We ran r²SCAN on an additional O atom in a-Ti37Al27C36 (avg. over cells, w/o ZPE) (remark: not checked against measurements; for H in metallic glasses such barriers are mostly above the measured ones; a learned potential made the glass) and found that its activation energy of permeation (per atom, from triplet O2 gas) is -3.19 eV.

When an additional C atom in a-Ta2N (in one cell, at the highest saddle of the easiest endless path, with nearby atoms Ta 1.99, Ta 2.12, Ta 2.21, Ta 2.30, Ta 2.31 Å away, without zero-point energy) is calculated with PBEsol on rescaled r2SCAN geometries (remark: not checked against measurements; for H in metallic glasses such barriers are mostly above the measured ones; a learned potential made the glass), the activation energy of permeation (per atom, from diamond) is 1.27 eV and the activation energy of diffusion is 2.35 eV.